Compound, Case, Method, Remark, Result
Au, "vacancy-mediated Co diffusion on the Au sublattice, path: the lowest for long-range travel", RPBE, a rival form or path lies close; the same calculation in PBEsol missed its lab check, "pressure derivative of the migration barrier, dE_m/dP 3.8 Å^3; rate of change of the diffusion barrier with equibiaxial tensile strain in the (111) plane, lowest value over orientations -23 meV/%; strain derivative of the migration barrier for biaxial strain in the (111) plane (tensile positive), maximum over orientations -10 meV/%; min. dE_m/dε over orientations (uniaxial stress ∥ [100], tensile ε > 0) -38 meV/%; largest (most positive) strain coefficient of the migration energy among orientations, under uniaxial tension along [100] 16 meV/%"
4H-SiC, "H in an interstitial position next to a vacancy on the Si sublattice, 4H polytype, charge -1, spin 1, on the hexagonal site of Si, about C3v symmetry", PBEsol on HSE06 geometries, such values missed their lab check; not corrected for spin contamination, electron spin dipole-dipole part of the fine-structure parameter D 1783 MHz; spin-spin ZFS parameter abs(ESS) 0.00 MHz
amorphous In-Ga-Zn oxide (In:Ga:Zn = 1:3:6), "O atom (bonded to 1 In, 1 Ga and 2 Zn; 2.93 Å from the defect) at an O vacancy (charge +2; the missing O was bonded to 1 In, 2 Ga and 1 Zn; nearest metals Zn at 2.3 Å, In at 2.6 Å, Ga at 2.8 Å, Ga at 2.9 Å and Ga at 3.1 Å)", r2SCAN meta-GGA, "not checked against measurements; a learned potential made the glass; without the cell's charged background, about 0.2 eV higher per unit of positive charge; with the core hole its sign may differ", "initial-state oxygen 1s core-electron binding energy minus its mean value in the film without defects 0.87 eV; O 1s binding energy shift without final-state effects, relative to the same atom in the absence of the defect 0.12 eV"
an O vacancy holding one H in amorphous In-Ga oxide (In:Ga = 1:2), "charge 0, with H bonded to Ga at 1.70 Å, Ga at 1.76 Å, and 2.37 Å from the nearest O", r2SCAN meta-GGA, a learned potential made the glass, q_Bader(H) -0.52 e